{"compound": "chalcopyrite As₂BeSi", "system": "neutral As vacancy (V_As), As-rich conditions", "method": "r2SCAN", "defect formation energy [eV]": 3.49}
{"compound": "GeSe2", "space_group": "Ibam", "system": "neutral Ge vacancy, Ge-rich", "method": "r2SCAN+rVV10", "defect formation energy [eV]": 2.67}